Simulation summary

Q: What does DFT-HSE06 give for rhombohedral CsCl<sub>3</sub> (R-3m)?
A: The calculated minimum direct energy gap is 4.232 eV.

Q: What does DFT-r2SCAN give for tetragonal Hf<sub>5</sub>MoIr<sub>4</sub> (P4/mmm)?
A: The mean atomic volume is 18 Å³/atom.